1. La2Cu9In3 in Pnnm: r²SCAN mass per unit volume 8.37 g cm⁻³, E$_{compound}$ − E$_{competing}$ phases 22 meV atom⁻¹, atomisation energy per atom 3.82 eV atom⁻¹, DOS(E$_{F}$) 0.34 per eV per atom
2. Sc$_{2}$AsSe in R$\bar{3}$m, no. 166: r²SCAN atomic volume 21 Å3/atom
3. CaHgO$_{2}$ (calcium mercury oxide) in R$\bar{3}$m, no. 166, start: r²SCAN: G0W0 from r2SCAN lowest direct E$_{g}$^QP (G0W0 from r2SCAN) 4.87 eV, direct QP gap minus fundamental QP gap (G_0W_0 from r2SCAN) 0.44 eV
4. alpha-BaZn2As2 in Pnma: r2SCAN+rVV10 crystal elongation from the Wulff construction 1.006, ECS flatness 1.02, Wulff area ratio A$_{hkl}$/A$_{total}$ for the dominant form 21 %, weighted surface energy γ̄ (Wulff shape) 0.83 J/m2, E$_{form}$ (5 nm NP) -0.698 eV atom⁻¹, Wadell sphericity of the Wulff polyhedron 0.95
5. HfCu2P2 in P-3m1: r²SCAN bulk modulus B 140 GPa
6. Ca$_{4}$(CN$_{2}$)N$_{2}$ in Pnma, no. 62: HSE06 theoretical E$_{g}$ 2.8 eV
7. Tl24Hg7SnBr40 in I-4m2: HSEsol formation energy from the elements -0.8 eV atom⁻¹
8. ScZrN$_{2}$ (scandium zirconium nitride) in P6$_{3}$/mmc, no. 194: HSE06 theoretical E$_{g}$ 0.0 eV
9. PdIn$_{31}$Te$_{16}$Se$_{32}$ in P1, no. 1: r2SCAN+rVV10 mass per unit volume 5.08 g cm⁻³, E$_{compound}$ − E$_{competing}$ phases 40 meV atom⁻¹, atomisation energy per atom 3.21 eV atom⁻¹
10. La$_{16}$TcO$_{16}$Se$_{3}$S$_{8}$ in Cm, no. 8: r²SCAN atomic volume 21 Å3/atom
11. Ba$_{4}$Y$_{2}$Cu$_{6}$NiO$_{15}$ in Amm2, no. 38: r2SCAN, with faces that a learned potential relaxed and DFT didn't formation energy of a 5 nm nanoparticle from MLIP-relaxed slabs (no DFT relaxation) -1.874 eV atom⁻¹
12. Ti$_{2}$Te (titanium telluride) in Pnma, no. 62, (001) facet: PBEsol surface energy σ 1.3 J/m2
13. CaSiSbP in I2$_{1}$2$_{1}$2$_{1}$, no. 24: r²SCAN mass per unit volume 3.50 g cm⁻³, E$_{compound}$ − E$_{competing}$ phases 180 meV atom⁻¹, atomisation energy per atom 3.72 eV atom⁻¹
14. Co$_{8}$AlO$_{4}$(PO$_{4}$)$_{3}$F$_{4}$ in P1, no. 1: r2SCAN+U mass per unit volume 4.31 g cm⁻³, E$_{compound}$ − E$_{competing}$ phases 79 meV atom⁻¹
15. Er5Tl3 in I4/mcm, (103) surface: r2SCAN+rVV10 surface energy σ 1.4 J/m2
16. intermetallic TiZnAl$_{2}$ in P4/mmm, no. 123, (111) facet: r²SCAN surface energy σ 1.6 J/m2
17. Ca$_{2}$VO$_{3}$ (calcium vanadium oxide) in P$\bar{3}$m1, no. 164: r2SCAN+rVV10 net spin moment 0.0 μ_B/atom
18. AuSi (gold silicide) in Pnma, no. 62: r2SCAN+rVV10 bulk modulus B 101 GPa
19. NaAlP$_{2}$S$_{6}$ in Fdd2, no. 43: G0W0 from r2SCAN, before the exciton theoretical G0W0 band gap without excitonic effects 4.52 eV
20. HfZr3N in Pmn21, (010) surface: RPBE ΔE_H (RPBE) -0.93 eV
21. NbPd6Cd in P4/mmm, (112) surface: r²SCAN work function Φ 4.8 eV
22. intermetallic Sr$_{2}$Rh in Fm$\bar{3}$m, no. 225: r²SCAN net spin moment 0.0 μ_B/atom
23. La3Ni2Si2N3 in I4/mmm: r²SCAN mass per unit volume 6.59 g cm⁻³, E$_{compound}$ − E$_{competing}$ phases -5 meV atom⁻¹, atomisation energy per atom 5.75 eV atom⁻¹, DOS(E$_{F}$) 0.37 per eV per atom
24. Li2CdSnS4 in Pmn21: r²SCAN shear modulus 16 GPa, elastic modulus 43 GPa